Calculated properties

r2SCAN+rVV10 gives an F atom (bonded to 2 Hf of the surface) of reacted BF3 (split into BF2 (on Hf and O) and F (on Hf)) on bare monoclinic HfO2(001) (coverage 0.95 per nm²) (remark: the surface is metastable, as it has a lower form; other products may be lower) a shortest F(adsorbate)–Hf(surface) bond length of 2.06 angstrom, a length of the longest bond from fluorine to surface hafnium of 2.19 angstrom and a perpendicular height above the outermost heavy atom of the adsorbate-free substrate of 0.3 angstrom.